Computed values

SevenNet-0 (machine-learned potential) run on CuAgLi [Imma] finished: formation energy per atom = -0.06 eV per atom
PBEsol run on Ni2PtFe [F-43m] (remark: doubtful: a missing or small moment may come from starting with too little spin, or none) finished: formation energy per atom = 0.23 eV per atom